Computed values

A Ga atom (neighbours O at 1.80, 1.89, 1.90 and 1.91 Å; nearest metal Ga at 2.89 Å; 2.92 Å from the defect) at interstitial H (charge 0; as unbonded H; nearest metals Ga at 2.6 Å, Ga at 2.9 Å, Ga at 2.9 Å, Ga at 2.9 Å and Ga at 3.0 Å) in a-Ga2O3 was studied in LAK on r2SCAN geometries (remark: a learned potential made the glass; the structure isn't a minimum in HSE06; the isotropic part lacks core polarization; this form is never the stable one in HSE06), where its isotropic ⁶⁹Ga hyperfine coupling equals -16.8 MHz, its principal ⁶⁹Ga hyperfine value (smallest in size) equals -16.0 MHz, its principal ⁶⁹Ga hyperfine value (middle in size) equals -16.7 MHz and its principal ⁶⁹Ga hyperfine value (largest in size) equals -17.5 MHz.
Within LAK on r2SCAN geometries, a Ga atom (neighbours O at 1.84, 1.86 and 1.91 Å; nearest metal Zn at 2.70 Å; 1.58 Å from the defect) with the most spin in its sphere at an O vacancy (charge +1; the missing O was bonded to 2 Ga and 3 Zn; nearest metals Ga at 1.6 Å, Zn at 2.3 Å, Zn at 2.4 Å, Ga at 2.4 Å and Zn at 2.4 Å) in underdense amorphous InGaZnO4 of density 5.53 g/cm³ (remark: not checked against measurements; a learned potential made the glass; the isotropic part lacks core polarization; this form is never the stable one in HSE06) is found to have an isotropic ⁶⁹Ga hyperfine coupling of 1713 MHz, a principal ⁶⁹Ga hyperfine value (smallest in size) of 1646 MHz, a principal ⁶⁹Ga hyperfine value (middle in size) of 1652 MHz and a principal ⁶⁹Ga hyperfine value (largest in size) of 1842 MHz.